Computed values

- wurtzite AlN (P63mc), Ge substituting for N, under +2.4% of biaxial strain in the (0001) plane, 1 in 24: GGA-PBEsol ΔE_sub 7.6 eV
- Ge5Sn3 (R3), substitutional Si impurity at the Ge site (next to 4 Ge), 1 in 20: SevenNet-0 (machine-learned potential) ΔE_sub 0.2 eV
- CdSSeZn (R3m), substitutional Ga impurity at the Zn site (next to 4 S), 1 in 8: PBE+D4 (remark: doubtful: it includes the strain energy of another functional's geometry) ΔE_sub 1.1 eV
- Ta5NbN6 (Cm), Ru substituting for Ta (site 4 of 4), 1 in 10: GGA-PBE (remark: doubtful: it includes the strain energy of another functional's geometry) ΔE_sub 4.3 eV
- epsilon-MoO3, substitutional P impurity at the O site (site 2 of 3), 1 in 24: r²SCAN+rVV10 ΔE_sub 5.0 eV
- Ge2SiSn (P3m1), substitutional In impurity at the Sn site (site 3 of 3), 1 in 9: GGA-PBE (remark: doubtful: it includes the strain energy of another functional's geometry) ΔE_sub 0.3 eV
- MoW (C2/m), substitutional Mn impurity at the W site (next to 4 Mo and 4 W), 1 in 12: SevenNet-l3i5 (machine-learned potential) ΔE_sub 0.6 eV
- Ag9In2Sn (P2/m), substitutional Cu impurity at the Ag site (site 4 of 4), 1 in 18: GGA-PBE (remark: doubtful: it includes the strain energy of another functional's geometry) ΔE_sub 0.4 eV
- TaMoS2Se2 (P-6m2), Nb substituting for Ta, 1 in 4: LDA (remark: doubtful: it includes the strain energy of another functional's geometry) ΔE_sub 0.0 eV
- IrCu6Al (P4/mmm), Au substituting for Ir, 1 in 4: LAK (remark: doubtful: it includes the strain energy of another functional's geometry) ΔE_sub -0.1 eV
- cubic CNb, substitutional Ta impurity at the Nb site, 1 in 16: PET-MAD-S 1.6 (machine-learned potential) ΔE_sub -0.2 eV
- O4SiZn2-II, substitutional Sb impurity at the Si site, 1 in 4: PW91 (remark: doubtful: the cell isn't fully relaxed) ΔE_sub 6.3 eV
- rammelsbergite (As2Ni), substitutional Cu impurity at the Ni site, 1 in 8: GGA-PBEsol ΔE_sub 1.2 eV
- Br2Na4O (I4/mmm), substitutional P impurity at the O site, 1 in 5: SevenNet-0 (machine-learned potential) ΔE_sub 5.0 eV
- CNZr3 (R3c), substitutional O impurity at the C site, 1 in 6: GGA-PBE ΔE_sub -3.8 eV
- Nb6AsP5 (C2), Ti substituting for Nb (site 4 of 4), 1 in 30: PET-OMAD-S (machine-learned potential) ΔE_sub -0.3 eV
- C3GeSi4 (P-43m), substitutional P impurity at the C site, 1 in 12: PET-MAD-S 1.6 (machine-learned potential) ΔE_sub -0.3 eV
- N4VZr3 (P4/mmm), substitutional Pb impurity at the vanadium site, 1 in 4: LDA (remark: doubtful: it includes the strain energy of another functional's geometry) ΔE_sub 4.4 eV
- Ba2O6SnTi (Fm-3m), substitutional Fe impurity at the Ti site, 1 in 4: r²SCAN ΔE_sub 6.8 eV
- CuInO2 (C2/m), substitutional Zn impurity at the Cu site, under +0.75% of biaxial strain in the (11-20) plane, 1 in 9: LDA (remark: doubtful: it includes the strain energy of another functional's geometry) ΔE_sub -0.3 eV
- MoNbSe8W2 (Pmm2), substitutional Te impurity at the Se site (next to 2 Mo and 1 W), 1 in 16: MACE-MPA-0 (machine-learned potential) (remark: doubtful: it includes the strain energy of another functional's geometry) ΔE_sub 0.6 eV
- Ge-IV, Al substitutional, 1 in 32: MACE-MPA-0 (machine-learned potential) ΔE_sub 0.1 eV
- Mo4S3Se2Te3 (Cm), substitutional Sb impurity at the Te site (site 3 of 3), 1 in 6: r²SCAN+rVV10 (remark: doubtful: it includes the strain energy of another functional's geometry) ΔE_sub 1.2 eV
- GeSi7 (P-43m), substitutional Sb impurity at the Ge site, 1 in 4: WC (remark: doubtful: it includes the strain energy of another functional's geometry) ΔE_sub 0.9 eV